Simulation summary

r2SCAN run on amorphous InGaZnO4 cooled from the melt at 270 K/ps, O atom (bonded to 2 In and 1 Ga; to 2 In, 1 Ga and 1 Zn without the defect; 3.62 Å from the defect) at interstitial H (charge -1; as a hydroxyl; nearest metals Zn at 2.5 Å, Ga at 2.8 Å, In at 2.9 Å, Zn at 3.0 Å and Ga at 3.1 Å) (remark: such values missed their lab check; a learned potential made the glass; metals trap two of the electrons, and in HSE06 such forms are almost never as stable as charge +1; includes a lasting rearrangement of the glass) finished: ¹⁷O quadrupolar coupling constant C_Q = -1.95 MHz, η (EFG) = 0.82
LAK on r²SCAN geometries run on non-crystalline Ga2O3, O atom (bonded to 4 Ga; 3.49 Å from the defect) at interstitial H (charge -1; as a hydroxyl; nearest metals Ga at 2.0 Å, Ga at 2.5 Å, Ga at 2.5 Å, Ga at 3.1 Å and Ga at 3.7 Å) (remark: such values missed their lab check; a learned potential made the glass; metals trap two of the electrons, and in HSE06 such forms are almost never as stable as charge +1; the sign means little, as η is near 1) finished: ¹⁷O quadrupolar coupling constant C_Q = -2.90 MHz
HSE06 on r²SCAN geometries run on amorphous phase of In-Ga-Zn-O with 1:2:1 cation stoichiometry, O atom (bonded to 1 In and 2 Ga; 2.82 Å from the defect) at interstitial H (charge +1; as a hydroxyl; nearest metals Zn at 2.4 Å, In at 2.6 Å, In at 2.6 Å, Ga at 2.9 Å and Ga at 3.0 Å) (remark: such values missed their lab check; a learned potential made the glass) finished: ¹⁷O quadrupolar coupling constant C_Q = 5.72 MHz